First-principles data

With DFT (PBEsol), we obtain for alpha-WP2 a minimum interatomic distance of 2.191 angstrom.
Calculations on Co3Cu2 (space group C2/m, monoclinic) with DFT (PBEsol) yield a minimum interatomic distance of 2.402 angstrom.
With DFT (PBEsol), we obtain for ScVB2 (space group P21/m, monoclinic) a minimum interatomic distance of 1.786 angstrom.
Calculations on Mg2CdO3 (space group C2/m) with DFT (PBEsol) yield a minimum interatomic distance of 2.085 angstrom.